Computed values

| formula | symmetry | system | theory | work function [eV] | measured |
|---|---|---|---|---|---|
| Y2NiInGe5 | Amm2, #38 | (110) face, no spin | r²SCAN | 3.86 | - |
| Cu2Mo3Se4 | P-1, #2 | (1-10) face | r²SCAN | 5.13 | - |
| PdPtBi2 | P-3m1, #164 | (10-11) face | r²SCAN | 4.17 | - |
| Tb2Ir2Be | C2/c, #15 | (001) face | r²SCAN | 2.96 | - |
| NdNi2Ge2 | I4/mmm, #139 | (105) face, no spin | r²SCAN | 3.74 | - |
| CaPdCu | Pnma, #62 | (210) face | r²SCAN | 3.38 | - |
| alpha-Ta2C | - | (10-10) face | r²SCAN | 3.72 | - |
| Ti6O | P-31m, #162 | (2-1-11) face | r²SCAN | 3.89 | - |
| ZrCuSiAs | P4/nmm, #129 | (103) face | r²SCAN+rVV10 | 4.31 | - |
| Ta8Mn | I4/mmm, #139 | (411) face | r²SCAN | 4.32 | - |
| Pr3Cu4Sn4 | Immm, #71 | (121) face | r²SCAN | 3.74 | - |
| HfTiAl | P63/mmc | (10-12) surface | r²SCAN | 3.97 | - |
| Pd8Sn2As | P4/mmm | (112) surface | r²SCAN | 4.74 | - |
| Th5NiBi3 | P63/mcm, #193 | (11-20) face, no spin | r²SCAN | 3.56 | - |
| Ta5Ga3 | I4/mcm | (110) surface | r²SCAN | 4.39 | - |
| Co2TaAl | Fm-3m, #225 | (111) face | r²SCAN | 4.54 | - |
| PrNb2Ir2 | I4/mmm, #139 | (001) face | GGA-PBEsol | 3.12 | - |
| C15 CaPt2 | Fd-3m, #227 | (111) face | GGA-PBEsol | 3.10 | - |
| CsCl-type OsAl | - | (211) face | r²SCAN | 4.99 | - |
| Hf3Si | P42/n, #86 | (111) face | r²SCAN | 3.95 | - |
| ordered Ba0.5Ca0.5Sn | Cmcm, #63 | (041) face | r²SCAN | 2.21 | - |
| ε1-Cu3Ge | Pmmn | (001) surface | GGA-PBEsol | 4.63 | Cu3Ge (Pmmn): work function = 4.47 eV (epitaxial film on sapphire, average value, Kelvin probe force microscopy) |
| 1T-SiTe2 | - | (0001) face | r²SCAN+rVV10 | 5.06 | - |
| CaAg2Bi2 | Cmcm | (041) surface | r²SCAN+rVV10 | 4.06 | - |
| RuH | Fm-3m, #225 | (100) face | r²SCAN | 5.14 | - |
| ScHf | P-6m2, #187 | (11-22) face | r²SCAN | 3.48 | - |
| D8m W5Si3 | - | (111) face | r²SCAN | 4.55 | - |
| Rh3Te2 | Cmcm, #63 | (110) face | r²SCAN | 4.67 | - |
| Nb2B | I4/mcm | (332) surface | r²SCAN | 4.19 | - |
| Au2Cd3 | P-3m1 | (01-11) surface | r²SCAN | 4.10 | - |
| ScHf3S6 | C2/m | (10-1) surface | GGA-PBEsol | 4.07 | - |
| Sc2ON | R-3m | (10-14) surface | r²SCAN+rVV10 | 2.03 | - |